Task: estimate the r²SCAN result for monoclinic Rb₂SrP₂O₆ in C2/m.
Answer: nearest neighbours (P–O) 1.53 Å, nearest neighbours (Sr–O) 2.48 Å and nearest neighbours (Rb–O) 2.98 Å

Task: estimate the r²SCAN result for monoclinic MgPd₂ in C2/m.
Answer: absorption of a small sphere in water (400 to 700 nm) 19 μm²/μm³ and absorption of a small sphere in water (700 to 1350 nm) 5.6 μm²/μm³

Task: estimate the r²SCAN result for orthorhombic CaZnSnAs₂ in Cmc2₁.
Answer: electron effective mass 0.44 m_e

Task: estimate the r2SCAN with spin–orbit coupling result for tetragonal CoCrN₂ in I4̄2d.
Answer: orbital moments (spins along c, Co) 0.072 μB, orbital moments (spins along c, Cr) -0.017 μB, orbital moments (spins along a, Co) 0.068 μB and orbital moments (spins along a, Cr) -0.018 μB

Task: estimate the r2SCAN+rVV10 result for rhombohedral Ba₂SrZn₂Ge₂ in R3̄m.
Answer: states at the Fermi level per eV per atom of its element (Ba 5d) 0.87, states at the Fermi level per eV per atom of its element (Sr 4d) 0.33, states at the Fermi level per eV per atom of its element (Zn 3d) 0.003, states at the Fermi level per eV per atom of its element (Ge 4s) 0.003 and states at the Fermi level per eV per atom of its element (Ge 4p) 0.087

Task: estimate the r2SCAN+rVV10 result for tetragonal LaSnOTe₂ in P4/nmm.
Answer: field gradient Vzz (La) 10.1 ×10²¹ V/m², field gradient's asymmetry (La) 0.00, quadrupole coupling size (La) 50.3 MHz, highest NQR line (La) 10.8 MHz, field gradient Vzz (Sn) -9.31 ×10²¹ V/m² and field gradient's asymmetry (Sn) 0.00

Task: estimate the r2SCAN+rVV10 result for monoclinic Rb₂PmSmTe₄ in P2/m.
Answer: volume 38.1 Å³/atom

Task: estimate the r²SCAN result for IrPdSn4 in P4/mmm.
Answer: states at Fermi level with spin-orbit coupling 0.31 per eV per atom